With PBEsol on rescaled r2SCAN geometries, we obtain for an interstitial O atom in hexagonal tantalum diboride in P6/mmm, no. 191 (1 bar O$_{2}$ atmosphere, in the absence of compound formation) (remark: not checked against measurements; the real crystal is probably full of vacancies, unlike this ideal one) a log₁₀ solubility of O (O/host atomic ratio) at 100 °C of -28.0, a log₁₀ solubility of O (O/host atomic ratio) at 400 °C of -17.7 and a log₁₀ solubility of O (O/host atomic ratio) at 800 °C of -12.9. With HSE06, we obtain for the oxygen vacancy with adjacent nitrogen substitution (2 N for 2 O) close to the interface of amorphous SiO$_{2}$ on amorphous InGaZnO$_{4}$ (model 2) (distance from interface 2 into the amorphous InGaZnO$_{4}$: 1.3 Å) (remark: one site in one model; a metastable level; the glass itself may hold the carrier; a nearby site is lower; a lower state of another sort isn't counted; the defect moves or rebonds away from this site; includes a wider rearrangement of the stack; an unsure charge correction; a broken-symmetry spin state; this method missed its lab check) a Fermi level above the amorphous InGaZnO$_{4}$ VBM at which charge states +5 and +4 have equal formation energy of 2.09 eV and a Fermi level above the amorphous InGaZnO$_{4}$ VBM at which charge states +4 and +3 have equal formation energy of 1.76 eV. Calculations on cubic In$_{2}$O$_{3}$ (Ia-3) doped with 1.9×10²¹ cm⁻³ S (4.17% of the O sites) (regularly spaced neutral dopants, constrained to the pristine r2SCAN cell) with r²SCAN (remark: not checked against measurements) yield an average linear lattice strain if the cell were allowed to relax of 0.907 %, a dopant-induced linear strain normalized to dopant density of 4.75 Å^3 and a calculated band gap change due to dopant-induced lattice strain alone of -0.154 eV. With r²SCAN, we obtain for crystalline InAs (F-43m) containing 6.25 Sn_As impurities per hundred As sites (1.1×10²¹ cm⁻³) (ordered neutral dopants, r2SCAN+rVV10 lattice parameters of the pristine host, spin-orbit coupling neglected) (remark: not checked against measurements) a calculated E$_{C}$ − E$_{V}$ of the undoped host of 0.128 eV. With rev-vdW-DF2, we obtain for the band of the O-H stretch of weakly hydrogen-bonded OH bonded to Si (3 modes per cell) at the reacting site before the step Mg-O-H* + HfCl4 → Mg-O-HfCl3* + HCl (earlier: MgCp2 binds at O-H and loses Cp as CpH, then H2O replaces the grafted group's Cp with OH, releasing CpH) on α-cristobalite SiO2(101) with 4.9 single silanols per nm² (1.6 nm² cell) (remark: other bonds also changed, which the equation doesn't show) an average length of the bonds undergoing the stretching vibration of 0.982 angstrom. Calculations on vacancy-mediated migration of vanadium in cubic rhodium aluminide in Pm-3m, no. 221 (at an Al lattice site with a paired Al vacancy, rich limits bounded by the pure elements or by spontaneously forming vacancies, no competing compounds included) with PBEsol on r2SCAN geometries (remark: the same calculation in r2SCAN missed its lab check; diffusion in real samples may be far faster) yield a Rh-rich activation energy for diffusion via equilibrium vacancies of 2.88 eV and an Al-rich activation energy for diffusion via equilibrium vacancies of 4.82 eV. With r²SCAN, we obtain for a Ga atom (bonded to 4 O at 1.81 to 1.87 Å) in amorphous ternary oxide containing gallium and zinc in a mole ratio of 1 to 1 (quenched structure 7, no defects) (remark: such values missed their lab check; a learned potential made the glass) a ⁷¹Ga C_Q of 16.9 MHz and an EFG tensor asymmetry of 0.40. With r²SCAN, we obtain for a Zn atom (bonded to 3 O; to 4 O without the defect; 2.59 Å from the defect) at an O vacancy (charge 0; the missing O was bonded to 2 Ga and 1 Zn; nearest metals Ga at 1.6 Å, Ga at 1.7 Å, Zn at 2.6 Å, Ga at 3.0 Å and Ga at 3.3 Å) in amorphous ternary oxide containing gallium and zinc in a mole ratio of 5 to 1 (remark: such values missed their lab check; a learned potential made the glass) a ⁶⁷Zn NQCC (C_Q) of 42.3 MHz and an EFG tensor asymmetry of 0.77.